{"formula": "α-cristobalite SiO2(101) with 4.9 single silanols per nm²", "case": "reaction O-H* + RuO4 → O-RuO3(OH)*, 1.63 nm² cell, gas at 10 Pa", "xc": "transition-state theory on optB88-vdW//r2SCAN+rVV10", "remark": "r2SCAN+rVV10 missed its lab check on sticking probabilities", "Arrhenius activation energy E_a with the adsorbed state as initial state, T = 250 °C [eV]": 1.16, "log10 of the rate constant from the adsorbed state in s⁻¹ at 250 °C": 0.6, "log10 of the backward rate constant (s⁻¹) at 250 °C": 11.0, "log10 of the forward rate per site in s⁻¹ at 250 °C, ignoring the reverse reaction": -6.7}